First-principles data

Formula; Symmetry; Case; Method; S at carrier concentration 1e+18 cm⁻³ and T = 600 K [uV/K]; S at carrier concentration 1e+19 cm⁻³ and T = 600 K [uV/K]; S at carrier concentration 1e+20 cm⁻³ and T = 600 K [uV/K]; S at carrier concentration 1e+21 cm⁻³ and T = 600 K [uV/K]
molybdenum ditelluride; P-6m2; electrons in the conduction band; HSE06 with spin–orbit coupling; -716; -518; -322; -140
cesium bismuth bromide perovskite; -; hole transport; r2SCAN with spin–orbit coupling; 658; 460; 261; 61